DFT results

Q: What does r²SCAN give for cleavage through a sheet of Mn on Ta sites in the (10-10) plane of TaN (P-6m2) (WC-type structure, 2.95 Mn per nm² or 1 per 4 primitive cells of the plane, neutral cell, cut between atomic planes 1.70 Å apart, with N outermost on one side and Ta on the other, with Mn in the crystal before cleaving) (remark: r2SCAN probably overstates the clean faces' magnetism)?
A: The q_Bader(Mn) is 0.91 e, the minimum Mn-N distance is 2.274 Å, the μ(Mn) is 3.32 μB and the elongation along the sheet normal is -0.02 Å.

Task: estimate the r²SCAN result for an extra Mn atom in fluorosilicate glass (SiOF) with 7% F (charge 0, mean over cells' lowest sites) (remark: the glass is a bond-switching model).
Answer: net atomic charge of Mn from Bader analysis 1.25 e and spin moment of the whole cell (N↑ − N↓) 5 μB